Simulation summary

According to HSE06, Ti_Mo in A15 Mo3Al in Pm-3n (sublattice concentration 1/24) has a substitution energy of -0.43 eV.
At the optPBE-vdW level, a neutral Sb-on-In antisite (site 2 of 4) in In2PSb in P1 (32-atom cell, from the pure elements) (remark: doubtful: it includes the strain energy of another functional's geometry) shows a defect formation energy of 1.40 eV.